Calculated properties

Calculations on ordered MgIn0.75Ga0.25 (P4/mmm, tetragonal) with HSE yield a density of states within about 0.2 eV of the Fermi level of 0.320 states/eV per atom. Calculations on Ba2AgSbO6 (I4/m, tetragonal) with GGA-PBEsol yield a bulk modulus of 111 GPa.